- PbFCl-type calcium fluorobromide: DFT-r2SCAN theoretical energy gap 5.89 eV
- Bi2Zn5S8 [P-4m2]: DFT-HSE06 theoretical energy gap 1.11 eV
- Ni6Si2B [P-62m]: DFT-r2SCAN theoretical energy gap 0.00 eV
- BaI4 [P-1]: DFT-HSE06 theoretical energy gap 2.26 eV